CaIr2P2 in P3221, O on P's site, in the growth that favours it most by r2SCAN with HSE06 band edges → formation energy E_f of the defect with charge 0 for a Fermi level at the top of the valence band 3.42 eV, formation energy E_f of the defect with charge -1 for a Fermi level at the top of the valence band 3.42 eV
orthorhombic HgS2Zn in Pmn21, Hg interstitial (Hg_i), in the growth that favours it most by r2SCAN with HSE06 band edges (remark: further charges may be stable) → formation energy E_f of the defect with charge +2 for a Fermi level at the top of the valence band -0.06 eV, formation energy E_f of the defect with charge 0 for a Fermi level at the top of the valence band 2.57 eV
skippenite (Bi2Se2Te), Se antisite on the Te site (Se_Te), in the growth that favours it most by r2SCAN+rVV10 with HSE06 band edges (remark: Its formation energy is below zero at every Fermi level, so either the crystal takes up this defect in bulk, or a competing phase that would limit it isn't listed) → formation energy E_f of the defect with charge +2 for a Fermi level at the top of the valence band -0.25 eV, formation energy E_f of the defect with charge 0 for a Fermi level at the top of the valence band -0.12 eV
monoclinic P2Se6Sn2 in P21/c, Sb incorporated on the Se sublattice (Sb_Se), site 4e at 0.29 0.7 0.96, in the growth that favours it most by r2SCAN+rVV10 with HSE06 band edges (remark: further charges may be stable) → formation energy E_f of the defect with charge +3 for a Fermi level at the top of the valence band -0.10 eV, formation energy E_f of the defect with charge +2 for a Fermi level at the top of the valence band 0.76 eV, formation energy E_f of the defect with charge +1 for a Fermi level at the top of the valence band 1.31 eV, formation energy E_f of the defect with charge -1 for a Fermi level at the top of the valence band 2.14 eV
monoclinic BS2 in P21/c, Br incorporated on the S sublattice (Br_S), site 4e at 0.24 0.03 0.27, in the growth that favours it most by r2SCAN+rVV10 with HSE06 band edges → formation energy E_f of the defect with charge +1 for a Fermi level at the top of the valence band 1.45 eV, formation energy E_f of the defect with charge 0 for a Fermi level at the top of the valence band 2.52 eV, formation energy E_f of the defect with charge -1 for a Fermi level at the top of the valence band 4.19 eV
monoclinic CuLaS2 in P21/c, Co incorporated on the Cu sublattice (Co_Cu), in the growth that favours it most by r2SCAN with HSE06 band edges → formation energy E_f of the defect with charge +1 for a Fermi level at the top of the valence band -0.28 eV, formation energy E_f of the defect with charge 0 for a Fermi level at the top of the valence band 0.52 eV, formation energy E_f of the defect with charge -1 for a Fermi level at the top of the valence band 2.56 eV, formation energy E_f of the defect with charge -2 for a Fermi level at the top of the valence band 5.04 eV
α-Ga4GeO8 in C2/m, N on O's site, site 4i at 0.11 0 0.7, in the growth that favours it most by r2SCAN with HSE06 band edges → formation energy E_f of the defect with charge +1 for a Fermi level at the top of the valence band 2.06 eV, formation energy E_f of the defect with charge 0 for a Fermi level at the top of the valence band 2.69 eV, formation energy E_f of the defect with charge -1 for a Fermi level at the top of the valence band 5.38 eV
tetragonal CuLaOS in P4/nmm, Cu vacancy (V_Cu), in the growth that favours it most by r2SCAN with HSE06 band edges → formation energy E_f of the defect with charge 0 for a Fermi level at the top of the valence band 0.65 eV, formation energy E_f of the defect with charge -1 for a Fermi level at the top of the valence band 0.69 eV
monoclinic Ag2CdGeSe2Te2 in C2, N incorporated on the Te sublattice (N_Te), in the growth that favours it most by r2SCAN+rVV10 with HSE06 band edges → formation energy E_f of the defect with charge 0 for a Fermi level at the top of the valence band 3.62 eV, formation energy E_f of the defect with charge -1 for a Fermi level at the top of the valence band 3.68 eV
tetragonal As2OSr4 in I4/mmm, La incorporated on the Sr sublattice (La_Sr), site 4c at 0 0.5 0, in the growth that favours it most by r2SCAN+rVV10 with HSE06 band edges → formation energy E_f of the defect with charge +1 for a Fermi level at the top of the valence band -1.37 eV, formation energy E_f of the defect with charge 0 for a Fermi level at the top of the valence band 0.45 eV
monoclinic AlO9V3 in C2/c, Si incorporated on the Al sublattice (Si_Al), in the growth that favours it most by r2SCAN with HSE06 band edges (remark: further charges may be stable) → formation energy E_f of the defect with charge +1 for a Fermi level at the top of the valence band -1.80 eV, formation energy E_f of the defect with charge 0 for a Fermi level at the top of the valence band 1.25 eV
BaNb2O4 in Pbcm, interstitial H, in the growth that favours it most by r2SCAN with HSE06 band edges → formation energy E_f of the defect with charge +1 for a Fermi level at the top of the valence band 1.67 eV, formation energy E_f of the defect with charge 0 for a Fermi level at the top of the valence band 1.39 eV, formation energy E_f of the defect with charge -1 for a Fermi level at the top of the valence band 1.43 eV
orthorhombic MgGeN2 in Pna21, N vacancy, site 4a at 0.1 0.14 0.41, in the growth that favours it most by r2SCAN with HSE06 band edges → formation energy E_f of the defect with charge +3 for a Fermi level at the top of the valence band -1.30 eV, formation energy E_f of the defect with charge +2 for a Fermi level at the top of the valence band -0.89 eV, formation energy E_f of the defect with charge +1 for a Fermi level at the top of the valence band -0.36 eV, formation energy E_f of the defect with charge 0 for a Fermi level at the top of the valence band 2.40 eV, formation energy E_f of the defect with charge -1 for a Fermi level at the top of the valence band 5.74 eV
δ-GeS2, Al incorporated on the Ge sublattice (Al_Ge), in the growth that favours it most by r2SCAN+rVV10 with HSE06 band edges (remark: further charges may be stable) → formation energy E_f of the defect with charge +1 for a Fermi level at the top of the valence band 1.35 eV, formation energy E_f of the defect with charge 0 for a Fermi level at the top of the valence band 1.07 eV, formation energy E_f of the defect with charge -1 for a Fermi level at the top of the valence band 2.08 eV
Ba3In2P4 in C2/c, Ba vacancy, site 4e at 0 0.1 0.25, in the growth that favours it most by r2SCAN+rVV10 with HSE06 band edges → formation energy E_f of the defect with charge +4 for a Fermi level at the top of the valence band 1.26 eV, formation energy E_f of the defect with charge +3 for a Fermi level at the top of the valence band 1.67 eV, formation energy E_f of the defect with charge +2 for a Fermi level at the top of the valence band 1.59 eV, formation energy E_f of the defect with charge +1 for a Fermi level at the top of the valence band 1.98 eV, formation energy E_f of the defect with charge 0 for a Fermi level at the top of the valence band 2.14 eV, formation energy E_f of the defect with charge -2 for a Fermi level at the top of the valence band 2.93 eV
tetragonal BiLaOSe2 in P4/nmm, Se vacancy (V_Se), site 2c at 0.25 0.25 0.81, in the growth that favours it most by r2SCAN+rVV10 with HSE06 band edges (remark: further charges may be stable; By its imaginary polar vibration the perfect crystal would distort at 0 K, and these numbers are for the undistorted form) → formation energy E_f of the defect with charge +2 for a Fermi level at the top of the valence band -0.83 eV, formation energy E_f of the defect with charge +1 for a Fermi level at the top of the valence band 0.18 eV, formation energy E_f of the defect with charge 0 for a Fermi level at the top of the valence band 1.20 eV
argutite (GeO2), Al incorporated on the Ge sublattice (Al_Ge), in the growth that favours it most by r2SCAN with HSE06 band edges (remark: further charges may be stable) → formation energy E_f of the defect with charge +1 for a Fermi level at the top of the valence band 2.49 eV, formation energy E_f of the defect with charge 0 for a Fermi level at the top of the valence band 1.50 eV, formation energy E_f of the defect with charge -1 for a Fermi level at the top of the valence band 2.19 eV
tetragonal As2O5 in P41212, As vacancy (V_As), site 4a at 0.1 0.1 0, in equilibrium with the phases into which the crystal would decompose by r2SCAN with HSE06 band edges → formation energy E_f of the defect with charge +3 for a Fermi level at the top of the valence band 4.48 eV, formation energy E_f of the defect with charge +2 for a Fermi level at the top of the valence band 5.48 eV, formation energy E_f of the defect with charge +1 for a Fermi level at the top of the valence band 6.56 eV, formation energy E_f of the defect with charge 0 for a Fermi level at the top of the valence band 8.33 eV, formation energy E_f of the defect with charge -1 for a Fermi level at the top of the valence band 10.68 eV, formation energy E_f of the defect with charge -2 for a Fermi level at the top of the valence band 13.88 eV
Ba2Zr7O16 in R-3, F on O's site, site 18f at 0.01 0.27 0.96, in the growth that favours it most by r2SCAN with HSE06 band edges (remark: further charges may be stable) → formation energy E_f of the defect with charge +1 for a Fermi level at the top of the valence band -3.97 eV
monoclinic Li3NbO4 in P2/c, O interstitial (O_i), in the growth that favours it most by r2SCAN with HSE06 band edges → formation energy E_f of the defect with charge +4 for a Fermi level at the top of the valence band -0.35 eV, formation energy E_f of the defect with charge +3 for a Fermi level at the top of the valence band -0.20 eV, formation energy E_f of the defect with charge +2 for a Fermi level at the top of the valence band 0.34 eV, formation energy E_f of the defect with charge +1 for a Fermi level at the top of the valence band 1.26 eV, formation energy E_f of the defect with charge 0 for a Fermi level at the top of the valence band 2.51 eV, formation energy E_f of the defect with charge -1 for a Fermi level at the top of the valence band 6.55 eV
2H-Si, B at a substitutional site (B_Si), in the growth that favours it most by r2SCAN with HSE06 band edges → formation energy E_f of the defect with charge 0 for a Fermi level at the top of the valence band 1.08 eV, formation energy E_f of the defect with charge -1 for a Fermi level at the top of the valence band 1.12 eV
garnet-type Ca3In2O12Si3, Dy incorporated on the Ca sublattice (Dy_Ca), in the growth that favours it most by r2SCAN with HSE06 band edges (remark: further charges may be stable) → formation energy E_f of the defect with charge +1 for a Fermi level at the top of the valence band -3.42 eV, formation energy E_f of the defect with charge -1 for a Fermi level at the top of the valence band 7.82 eV
As2Se3 in C2/m, Dy on As's site, site 4i at 0.3 0 0.86, in the growth that favours it most by r2SCAN+rVV10 with HSE06 band edges → formation energy E_f of the defect with charge +2 for a Fermi level at the top of the valence band 0.93 eV, formation energy E_f of the defect with charge 0 for a Fermi level at the top of the valence band 0.51 eV, formation energy E_f of the defect with charge -2 for a Fermi level at the top of the valence band 2.89 eV
sodalite-type Mg4N12P6S, H at an interstitial site (H_i), in the growth that favours it most by r2SCAN with HSE06 band edges → formation energy E_f of the defect with charge +1 for a Fermi level at the top of the valence band -1.16 eV, formation energy E_f of the defect with charge 0 for a Fermi level at the top of the valence band 3.10 eV, formation energy E_f of the defect with charge -1 for a Fermi level at the top of the valence band 6.73 eV
tetragonal Cd3Te4Zn in I-42m, F incorporated on the Te sublattice (F_Te), in the growth that favours it most by r2SCAN+rVV10 with HSE06 band edges → formation energy E_f of the defect with charge +1 for a Fermi level at the top of the valence band 0.70 eV, formation energy E_f of the defect with charge 0 for a Fermi level at the top of the valence band 2.12 eV, formation energy E_f of the defect with charge -1 for a Fermi level at the top of the valence band 2.77 eV, formation energy E_f of the defect with charge -2 for a Fermi level at the top of the valence band 5.10 eV
alpha-GaN, Ni incorporated on the Ga sublattice (Ni_Ga), in the growth that favours it most by r2SCAN with HSE06 band edges (remark: further charges may be stable) → formation energy E_f of the defect with charge 0 for a Fermi level at the top of the valence band 3.26 eV, formation energy E_f of the defect with charge -1 for a Fermi level at the top of the valence band 5.38 eV, formation energy E_f of the defect with charge -2 for a Fermi level at the top of the valence band 9.56 eV
orthorhombic BeGeN2 in Pna21, Be vacancy (V_Be), in equilibrium with the phases into which the crystal would decompose by r2SCAN with HSE06 band edges (remark: further charges may be stable) → formation energy E_f of the defect with charge -2 for a Fermi level at the top of the valence band 9.12 eV
β-BLi3N2, S incorporated on the N sublattice (S_N), site 4e at 0.49 0.2 0.13, in the growth that favours it most by r2SCAN with HSE06 band edges → formation energy E_f of the defect with charge +1 for a Fermi level at the top of the valence band 0.55 eV, formation energy E_f of the defect with charge 0 for a Fermi level at the top of the valence band 3.73 eV, formation energy E_f of the defect with charge -1 for a Fermi level at the top of the valence band 7.24 eV
hexagonal BaAl2O4 in P63, O vacancy, site 6c at 0.18 0.68 0.74, in the growth that favours it most by r2SCAN with HSE06 band edges (remark: further charges may be stable) → formation energy E_f of the defect with charge +2 for a Fermi level at the top of the valence band -5.17 eV, formation energy E_f of the defect with charge +1 for a Fermi level at the top of the valence band -2.07 eV, formation energy E_f of the defect with charge 0 for a Fermi level at the top of the valence band 0.97 eV
orthorhombic perovskite CaO3Zr, H at an interstitial site (H_i), in the growth that favours it most by r2SCAN with HSE06 band edges → formation energy E_f of the defect with charge +1 for a Fermi level at the top of the valence band -2.12 eV, formation energy E_f of the defect with charge -1 for a Fermi level at the top of the valence band 6.33 eV
quartz-type BAsO4 in P3121, interstitial H, in the growth that favours it most by r2SCAN with HSE06 band edges → formation energy E_f of the defect with charge +1 for a Fermi level at the top of the valence band -2.01 eV, formation energy E_f of the defect with charge 0 for a Fermi level at the top of the valence band 2.22 eV, formation energy E_f of the defect with charge -1 for a Fermi level at the top of the valence band 5.97 eV
rhombohedral CdInPS in R3m, N incorporated on the S sublattice (N_S), in the growth that favours it most by r2SCAN+rVV10 with HSE06 band edges → formation energy E_f of the defect with charge +1 for a Fermi level at the top of the valence band 3.85 eV, formation energy E_f of the defect with charge 0 for a Fermi level at the top of the valence band 3.05 eV, formation energy E_f of the defect with charge -1 for a Fermi level at the top of the valence band 3.11 eV